{"compound": "NaTl (sodium thallide)", "space_group": "Fd-3m, no. 227", "method": "DFT-r2SCAN", "electrons per atom (filled shells, Tl 6s)": 1.5, "band centre from the Fermi level (filled shells, Tl 6s) [eV]": -6.71, "electrons per atom (filled shells, Tl 6p)": 2.2, "band centre from the Fermi level (filled shells, Tl 6p) [eV]": -2.35}
{"compound": "CuPS4", "space_group": "C2/c, no. 15", "method": "r²SCAN+rVV10", "electrons per atom (filled shells, Cu 3d)": 9.4, "band centre from the valence band top (filled shells, Cu 3d) [eV]": -3.06, "electrons per atom (filled shells, P 3p)": 2.8, "electrons per atom (filled shells, S 3p)": 4.5, "band centre from the valence band top (filled shells, S 3p) [eV]": -2.56}
{"compound": "Ti2Pd9In", "space_group": "P4/mmm", "method": "DFT-r2SCAN", "electrons per atom (filled shells, In 5p)": 1.9, "band centre from the Fermi level (filled shells, In 5p) [eV]": -3.77}
{"compound": "Sr5In2Ge", "space_group": "I4/mcm", "method": "DFT-r2SCAN", "electrons per atom (filled shells, Ge 4p)": 4.2, "band centre from the Fermi level (filled shells, Ge 4p) [eV]": -1.11}
{"compound": "Ga3Au2PtMg3", "space_group": "P-62m, no. 189", "method": "DFT-r2SCAN", "electrons per atom (filled shells, Ga 4p)": 2.7, "band centre from the Fermi level (filled shells, Ga 4p) [eV]": -3.49}
{"compound": "FeInF6", "space_group": "P-31c", "method": "r²SCAN+U", "electrons per atom (filled shells, Fe 3d)": 5.5, "band centre from the valence band top (filled shells, Fe 3d) [eV]": -4.83, "electrons per atom (filled shells, In 5s)": 0.4, "band centre from the valence band top (filled shells, In 5s) [eV]": -4.65, "electrons per atom (filled shells, In 5p)": 0.5, "band centre from the valence band top (filled shells, In 5p) [eV]": -2.89}
{"compound": "C28H16Br4N4", "space_group": "P-1, no. 2", "method": "r²SCAN+rVV10", "electrons per atom (filled shells, C 2p)": 2.7, "band centre from the valence band top (filled shells, C 2p) [eV]": -4.78, "electrons per atom (filled shells, H 1s)": 0.7, "band centre from the valence band top (filled shells, H 1s) [eV]": -5.66, "electrons per atom (filled shells, N 2p)": 3.5, "band centre from the valence band top (filled shells, N 2p) [eV]": -3.75}
{"compound": "C15H18N2O4", "space_group": "P-1", "method": "r²SCAN+rVV10", "electrons per atom (filled shells, N 2p)": 3.4, "band centre from the valence band top (filled shells, N 2p) [eV]": -4.16}
{"compound": "Co2P2O7 (cobalt(II) pyrophosphate)", "space_group": "P-1, no. 2", "method": "r²SCAN+U", "electrons per atom (filled shells, Co 3d)": 7.2, "band centre from the valence band top (filled shells, Co 3d) [eV]": -2.33, "electrons per atom (filled shells, P 3p)": 1.1, "band centre from the valence band top (filled shells, P 3p) [eV]": -6.27, "electrons per atom (filled shells, O 2p)": 5.1, "band centre from the valence band top (filled shells, O 2p) [eV]": -3.74}
{"compound": "Y2Au3Al4Ge", "space_group": "P-4m2", "method": "DFT-r2SCAN", "electrons per atom (filled shells, Y 4d)": 2.1, "band centre from the Fermi level (filled shells, Y 4d) [eV]": -2.38, "electrons per atom (filled shells, Au 5d)": 9.5, "band centre from the Fermi level (filled shells, Au 5d) [eV]": -5.85, "electrons per atom (filled shells, Al 3p)": 2.4, "band centre from the Fermi level (filled shells, Al 3p) [eV]": -3.69}
{"compound": "BeSO4·4H2O", "space_group": "I-4c2, no. 120", "method": "r²SCAN+rVV10", "electrons per atom (filled shells, H 1s)": 0.4, "band centre from the valence band top (filled shells, H 1s) [eV]": -7.15, "electrons per atom (filled shells, S 3p)": 1.2, "band centre from the valence band top (filled shells, S 3p) [eV]": -5.65, "electrons per atom (filled shells, O 2p)": 5.0, "band centre from the valence band top (filled shells, O 2p) [eV]": -3.36}
{"compound": "Rh3PtSe8", "space_group": "C2/m, no. 12", "method": "r²SCAN+rVV10", "electrons per atom (filled shells, Pt 5d)": 8.4, "band centre from the Fermi level (filled shells, Pt 5d) [eV]": -3.87, "electrons per atom (filled shells, Rh 4d)": 7.9, "band centre from the Fermi level (filled shells, Rh 4d) [eV]": -2.50, "electrons per atom (filled shells, Se 4p)": 4.2, "band centre from the Fermi level (filled shells, Se 4p) [eV]": -3.31}
{"compound": "Cd2CaK3F9", "space_group": "P-3m1, no. 164", "method": "DFT-r2SCAN", "electrons per atom (filled shells, K 3p)": 6.0, "band centre from the valence band top (filled shells, K 3p) [eV]": -11.05, "electrons per atom (filled shells, Cd 4d)": 9.9, "band centre from the valence band top (filled shells, Cd 4d) [eV]": -4.79, "electrons per atom (filled shells, F 2p)": 5.8, "band centre from the valence band top (filled shells, F 2p) [eV]": -1.74}
{"compound": "Ga2ZnMg3Y2Gd", "space_group": "Amm2, no. 38", "method": "DFT-r2SCAN", "electrons per atom (filled shells, Gd 5d)": 2.4, "band centre from the Fermi level (filled shells, Gd 5d) [eV]": -1.54, "electrons per atom (filled shells, Gd 4f)": 7.0, "band centre from the Fermi level (filled shells, Gd 4f) [eV]": -5.33, "electrons per atom (filled shells, Y 4d)": 2.2, "band centre from the Fermi level (filled shells, Y 4d) [eV]": -1.50}
{"compound": "Cu5MnGe2", "space_group": "P4/mmm, no. 123", "method": "DFT-r2SCAN", "electrons per atom (filled shells, Ge 4p)": 3.4, "band centre from the Fermi level (filled shells, Ge 4p) [eV]": -4.28}
{"compound": "Hg3Li5", "space_group": "Cmmm, no. 65", "method": "DFT-r2SCAN", "electrons per atom (filled shells, Hg 5d)": 10, "band centre from the Fermi level (filled shells, Hg 5d) [eV]": -7.59}
{"compound": "ZrMnRbS3", "space_group": "Cmcm, no. 63", "method": "DFT-r2SCAN", "electrons per atom (filled shells, Rb 4p)": 6.0, "band centre from the Fermi level (filled shells, Rb 4p) [eV]": -12.24, "electrons per atom (filled shells, Mn 3d)": 5.5, "band centre from the Fermi level (filled shells, Mn 3d) [eV]": -3.35, "electrons per atom (filled shells, Zr 4d)": 2.8, "electrons per atom (filled shells, S 3p)": 4.9}
{"compound": "Sn4Ti3Y2", "space_group": "Pnma, no. 62", "method": "DFT-r2SCAN", "electrons per atom (filled shells, Sn 5p)": 3.1, "band centre from the Fermi level (filled shells, Sn 5p) [eV]": -2.56}
{"compound": "Au7AgCu4", "space_group": "P-1, no. 2", "method": "DFT-r2SCAN", "electrons per atom (filled shells, Cu 3d)": 9.8, "band centre from the Fermi level (filled shells, Cu 3d) [eV]": -2.40, "electrons per atom (filled shells, Ag 4d)": 9.9, "band centre from the Fermi level (filled shells, Ag 4d) [eV]": -4.81, "electrons per atom (filled shells, Au 5d)": 9.8, "band centre from the Fermi level (filled shells, Au 5d) [eV]": -4.60}
{"compound": "LuTlS2", "space_group": "P63/mmc, no. 194", "method": "r²SCAN+rVV10", "electrons per atom (filled shells, S 3p)": 4.7, "band centre from the valence band top (filled shells, S 3p) [eV]": -2.73}
{"compound": "NH4CoBr3", "space_group": "P-1, no. 2", "method": "r²SCAN+U+rVV10", "electrons per atom (filled shells, Br 4p)": 5.6, "band centre from the valence band top (filled shells, Br 4p) [eV]": -1.77}
{"compound": "Y2Ir3AuSi4", "space_group": "P-4m2", "method": "DFT-r2SCAN", "electrons per atom (filled shells, Si 3p)": 2.9, "band centre from the Fermi level (filled shells, Si 3p) [eV]": -4.22}
{"compound": "In5AgCa6", "space_group": "P2/m, no. 10", "method": "DFT-r2SCAN", "electrons per atom (filled shells, Ag 4d)": 9.9, "band centre from the Fermi level (filled shells, Ag 4d) [eV]": -4.72, "electrons per atom (filled shells, In 5s)": 1.6, "band centre from the Fermi level (filled shells, In 5s) [eV]": -5.28, "electrons per atom (filled shells, In 5p)": 2.8, "band centre from the Fermi level (filled shells, In 5p) [eV]": -1.54}
{"compound": "Ir6WV", "space_group": "P4/mmm, no. 123", "method": "DFT-r2SCAN", "electrons per atom (filled shells, V 3d)": 3.8, "band centre from the Fermi level (filled shells, V 3d) [eV]": -2.89, "electrons per atom (filled shells, W 5d)": 4.8, "band centre from the Fermi level (filled shells, W 5d) [eV]": -4.29, "electrons per atom (filled shells, Ir 5d)": 7.9, "band centre from the Fermi level (filled shells, Ir 5d) [eV]": -4.04}